Calculated properties

| Crystal | Space group | Functional | Result |
|---|---|---|---|
| CsCeCl4 | Cmcm | r2SCAN+U | nearest neighbours (Ce–Cl) 2.68 Å; nearest neighbours (Cs–Cl) 3.50 Å |
| Zr6Pt2C | P21/c | r2SCAN | nearest neighbours (Zr–C) 2.29 Å; nearest neighbours (Zr–Pt) 2.68 Å |